DFT results

N3 Sc1 Ti2 [Immm], dilute Pr impurity by r²SCAN → dilute heat of solution of Pr 0.97 eV, E_sol(Pr) at the solubility limit 2.94 eV, misfit volume of Pr 16.4 Å^3